DFT results

Task: estimate the rev-vdW-DF2 result for Ni(CO)3 adsorbed on Al/Ni-terminated NiAl(110) precovered with 12.8 Al per nm² (0.94 nm² cell) (remark: the surface itself rearranges).
Answer: shortest Ni–Al bond length between adsorbate and surface 2.49 Å, shortest C–Al bond length between adsorbate and surface 2.03 Å, shortest O–Al bond length between adsorbate and surface 1.85 Å, max. Ni-C bond length (adsorbate) 1.98 Å and max. C-O bond length (adsorbate) 1.51 Å